r2SCAN+D3(BJ) run on Pt7Ag5 in P2/m, monoclinic, Pd-on-Ag substitution (next to 5 Ag and 7 Pt), on 1 of 10 sublattice sites finished: substitution energy = -0.2 eV
r2SCAN+SOC run on Ba6Ga2O in P21/c, monoclinic, La-on-Ba substitution (site 1 of 3), on 1 of 24 sublattice sites (remark: doubtful: it includes the strain energy of another functional's geometry) finished: substitution energy = -0.2 eV
DFT-HSE06 run on LaPd4Ga in Cmmm, orthorhombic, Pb-on-Ga substitution, on 1 of 6 sublattice sites finished: substitution energy = 1.2 eV
DFT-PBEsol run on Cu6ZnGa in P-6m2, Au substituting for Cu (site 1 of 2), 1 in 18 finished: substitution energy = 0.0 eV